At the PBE0-D3(BJ)//ωB97X-D3(BJ) level, the gas-phase dissociative ionization e⁻ + W(CO)5 → W(CO)4⁺ + CO + 2 e⁻ (remark: not checked against measurements) shows an Eth (thermochemical, 0 K) of 10.25 eV.
According to r²SCAN+rVV10 on rescaled PBEsol geometries, adsorbed atomic H on the (0001) surface of ruthenium metal (Ru) in P63/mmc (unreconstructed vicinal (01-19), close-packed A step (square microfacet), alternating A/B steps, avg. terrace width 10.5 Å, H site: hcp (mid-terrace), coordination: 3 Ru (terrace), 1 H/8.1 Å of step) (remark: not checked against measurements) has an energy relative to the most stable terrace site of 0.09 eV.
According to ωB97M-V//ωB97X-D3(BJ), the gas-phase reaction GeF4(PH3)⁻ (weakly bound complex) → GeF4⁻ + PH3 (remark: not checked against measurements) has a 0 K dissociation energy of 0.17 eV.
According to RPBE + transition-state theory with a kT/h prefactor, intact Hf–O bond near the amorphous HfO2/amorphous InGaZn4O7 interface (1.7 Å into the amorphous HfO2 from interface 2, total charge 0, reaction: Hf-O + H2 → Hf-H + H-O) (remark: one path at one site in one model; not checked against measurements) has a log₁₀ of the forward reaction rate (s⁻¹) including zero-point energy at 125 °C of 9.9, a log₁₀ of the forward reaction rate (s⁻¹) including zero-point energy at 400 °C of 11.3, a decadic logarithm of the ZPVE-corrected rate constant of the reverse reaction in s⁻¹ at 125 °C of 7.3 and a decadic logarithm of the ZPVE-corrected rate constant of the reverse reaction in s⁻¹ at 400 °C of 9.8.
According to PBEsol on rescaled r²SCAN geometries (VASP), B on Si's site at the intrinsic stacking fault on (111) in silicon (Si) in Fd-3m (q = -1, with respect to the same defect in the bulk) (remark: not checked against measurements; may be wrong, to judge by measurements) has a site energy at 0.4 Å from the fault center (hexagonal stacking) of 0.051 eV, a site energy at 2.8 Å from the fault center (hexagonal stacking) of 0.047 eV and a segregation energy in a cubic-stacked layer 5.9 Å from the fault centre of 0.002 eV.
At the r²SCAN+rVV10 + harmonic transition-state theory on rescaled r²SCAN geometries and vibrations level, interstitial F (F_i) diffusion in titanium aluminide (TiAl) in P4/mmm (in the (001) plane, where transport is slowest) (remark: not checked against measurements; run without spin, though r2SCAN would give the crystal moments) shows a log₁₀[D(100 °C)/(m² s⁻¹)] of -16.2, a log₁₀[D(400 °C)/(m² s⁻¹)] of -11.9, a log₁₀[D(800 °C)/(m² s⁻¹)] of -9.9, an effective activation energy of diffusivity, −kB d(ln D)/d(1/T), at 400 °C of 0.72 eV and a log10 of the diffusion pre-exponential factor D0 (m²/s) at 400 °C of -6.5.
At the PBE0-D3(BJ) level, gaseous MoF(OH)4 shows a permanent dipole moment of 1.12 D, an energy of the highest occupied molecular orbital of -6.74 eV, a computed frontier orbital energy gap of 3.42 eV, a ZPE of 149.9 kJ/mol, a molar entropy under standard conditions of pressure, 298 K of 385 J/(mol K) and a strongest IR band position (harmonic) of 713 cm⁻¹.
According to scalar-relativistic r²SCAN, the yttrium–tantalum neutral-atom pair in isolation (energies in the center-of-mass system, collision at zero impact parameter, lowest state found) (remark: not checked against measurements; lacks spin-orbit coupling, which matters here) has a classical turning point at 1 eV of 1.883 Å, a classical turning point at 3 eV of 1.798 Å, a classical turning point at 10 eV of 1.632 Å, a classical turning point at 30 eV of 1.431 Å and a classical turning point at 100 eV of 1.171 Å.
According to r²SCAN+rVV10, one He atom in amorphous SiO2 network averaging 1/6 OH group per Si atom (model stoichiometry Si36O75H6) (static structure, most stable location in one simulation box, center-to-nearest-atom distance in undisturbed glass: 2.98 Å, shortest contact: He···O 2.98 Å) (remark: the glass is a bond-switching model) has a highest harmonic frequency of the guest (host atoms fixed) of 110 cm⁻¹ and a guest harm. vib. freq. (2nd highest, glass fixed) of 60 cm⁻¹.
At the r2SCAN level, an In atom (neighbours O at 2.06, 2.13, 2.13, 2.17 and 2.21 Å; nearest metal Zn at 2.91 Å; 6.48 Å from the defect) at an O vacancy holding one H (charge 0; as H on metal; the missing O was bonded to 1 In, 1 Ga and 1 Zn; nearest metals Zn at 1.9 Å, In at 2.3 Å, Ga at 3.2 Å, In at 3.7 Å and In at 3.8 Å) in amorphous InGaZnO4 with a low mass density of 5.24 g cm⁻³ (remark: a learned potential made the glass; it may ionize in a larger cell; this form is never the stable one in HSE06) shows a Ns↑ − Ns↓ in the atom's PAW sphere of 0.015 electrons, an α minus β p-electron population in the atom's PAW sphere of 0.001 electrons and a spin-up minus spin-down d occupation in the atom's PAW sphere of 0.000 electrons.
At the r2SCAN level, Si:Ge (Fd-3m, [Ge] = 2.3×10²⁰ cm⁻³, 0.463% of Si sites) (periodic dopants in charge state q = 0, undoped lattice parameters from r2SCAN, w/o SOC) (remark: not checked against measurements; the relaxation didn't fully converge) shows a host-band free-carrier density normalised to the dopant density of 0.00.
According to r2SCAN, Ta at the Nb position in ferroelectric LN in R3c has a Bader charge on Ta for defect charge state q = +4 of 2.97 e and a Bader charge on Ta for defect charge state q = 0 of 3.02 e.
At the ωB97M-V/SMD//B3LYP-D4 with no outer waters level, the aqueous species Cu(CN)3²⁻ (trigonal planar, singlet, ligand bound by 3 C; ligand, in any protonation state: cyanide) shows an energy of the highest occupied molecular orbital of -8.597 eV, an E_LUMO (possibly a diffuse state) of 1.096 eV, an implicit-solvent free energy of solvation of -696.5 kJ/mol and a dipole moment about the center of mass of 0.02 D.
According to r²SCAN+rVV10, a perovskite cell of 8 CaTiO3 units with 4 of its titanium atoms replaced by zirconium (one quasirandom arrangement, vanishing stress tensor, sp. gr. P1) (remark: not checked against measurements) has an O-projected weight of the valence band edge of 0.95, a CBM Ti fraction of 0.83, a CBM O fraction of 0.08 and a CBM Zr fraction of 0.07.
At the r2SCAN level, vacancy-mediated Au diffusion on the Ta sublattice in α-tantalum metal (path: the lowest for long-range travel) (remark: the same calculation in PBEsol missed its lab check) shows a migration volume ΔVm = ∂Em/∂P of 1.9 Å^3, a biaxial strain sensitivity of the activation energy for migration, (110) plane, tension positive, signed minimum over orientations of -46 meV/%, a strain derivative of the migration barrier for biaxial strain in the (110) plane (tensile positive), maximum over orientations of 0 meV/% and a strain sensitivity of the diffusion (migration) barrier, ∂Em/∂ε, uniaxial stress along [100], tension positive of -6 meV/%.
At the PBEsol + Landauer transport level, Ti at the Σ11 (332)[1-10] symmetric tilt grain boundary in bcc Mo (substituting for Mo, 1.07 solute atoms per nm²) (remark: the same calculation in r2SCAN missed its lab check on pure metals' clean boundaries; the solute hardly binds there; the solute's site lies off the boundary plane; may not be converged) shows a segregation-induced change in GB specific resistance of -0.022 fΩ m², a resistance–area product (RA) of 0.863 fΩ m², a R̄ of 51.8 % and a conductance per area from the Landauer formula of 0.6006 ×10¹⁵ S/m².
According to PBEsol on rescaled r²SCAN geometries, a free-standing 1 nm diameter [110] nanowire of cobalt monosilicide (CoSi) in P213 (46-atom Co23Si23 repeat unit) (remark: another spin state competes) has a N(EF) of 0.740 states/(eV atom).
According to rev-vdW-DF2, the band of the antisymmetric N-C stretch of CH3 bonded to N (mixed with the skeletal bend at Hf bonded to five N; rock of CH3 bonded to N; 2 modes per cell) at the reacting site after the step N-H* + Hf(NMe2)4 → N-Hf(NMe2)3* + HNMe2 on β-Si3N4(0001) with 6.0 NH2/nm² and 6.0 NH/nm² (1.5 nm² supercell) (remark: such values missed their lab check in r2SCAN+rVV10; the product may have lower forms) has a harmonic band position averaged over modes with intensities as weights of 1144 cm⁻¹.
According to LAK ΔSCF on r²SCAN geometries, an In atom (neighbours O at 2.11, 2.15, 2.17, 2.23 and 2.25 Å; H at 1.93 Å; nearest metal In at 3.09 Å; 1.93 Å from the defect) at an O vacancy holding one H (charge +1; as H on metal; the missing O was bonded to 2 In and 2 Ga; nearest metals Ga at 2.1 Å, In at 2.2 Å, In at 2.2 Å, Ga at 2.4 Å and In at 3.5 Å) in amorphous InGaZnO_x (In/Ga/Zn molar ratio 3/2/1) (remark: not checked against measurements; a learned potential made the glass; without the cell's charged background, about 0.2 eV higher per unit of positive charge) has an In 3d core-level binding energy shift relative to the In average in the defect-free film of 0.02 eV.
At the r2SCAN level, cobalt at the symmetric [-111] tilt boundary Σ7 (321) of fcc rhodium (GB solute coverage = 1.23 atoms nm⁻²) (remark: this method missed its lab check) shows a segregation energy at the most stable site, relative to the most stable site in bulk Rh (negative = bound) of -0.22 eV.
According to r²SCAN+rVV10, the band of the bend of OH bonded to two Sr and Ti (the lower in wavenumber of 2 such; 4 modes per cell) on hydroxylated tetragonal SrTiO3(001), SrO-ended, with 3.3 OH that bridge two Sr and 3.3 lattice OH per nm² (1.2 nm² cell) (remark: such values missed their lab check in r2SCAN+rVV10; the real surface's full reconstruction is left out) has a harmonic wavenumber of the lowest mode in the band of 1063 cm⁻¹ and a highest harmonic frequency in the band of 1081 cm⁻¹.
At the HSE06 level, C on the Si site neighboring interstitial H in 3C-silicon carbide in F-43m (most stable configuration of each charge state) (remark: not checked against measurements) shows a change in defect formation energy at -1.5% volumetric strain under hydrostatic deformation, charge state +1, Fermi level at the VBM of -82 meV, a change in defect formation energy at +1.5% volumetric strain under hydrostatic deformation, charge state +1, Fermi level at the VBM of 77 meV, an E_f(ε) − E_f(0) for charge state q = +1 with EF at the VBM, biaxial strain ε = -2% in the (001) plane, most favorable orientation of -76 meV, an E_f(ε) − E_f(0) for charge state q = +1 with EF at the VBM, biaxial strain ε = +2% in the (001) plane, most favorable orientation of 272 meV, a change in defect formation energy at -1% strain under uniaxial stress along [110] for charge state +1, most favorable orientation, Fermi level at the VBM of -48 meV and a change in defect formation energy at +1% strain under uniaxial stress along [110] for charge state +1, most favorable orientation, Fermi level at the VBM of -6 meV.
At the ωB97X-D3(BJ) level, gaseous ZrHCl2⁺ (singlet, cation of: dichlorohydridozirconium) shows a harmonic vibrational frequency of mode 1 of 6 (ascending order) of 111 cm⁻¹, a harmonic vibrational frequency of mode 2 of 6 (ascending order) of 337 cm⁻¹, a harmonic vibrational frequency of mode 3 of 6 (ascending order) of 455 cm⁻¹, a harmonic vibrational frequency of mode 4 of 6 (ascending order) of 484 cm⁻¹, a harmonic vibrational frequency of mode 5 of 6 (ascending order) of 553 cm⁻¹ and a harmonic vibrational frequency of mode 6 of 6 (ascending order) of 1864 cm⁻¹.
According to PBE0-D3(BJ)//ωB97X-D3(BJ), the gas-phase dissociation aniline → C6H6N (SMILES [NH]c1ccccc1) + H (remark: not checked against measurements) has a bond strength (BDE, 0 K) of 3.78 eV.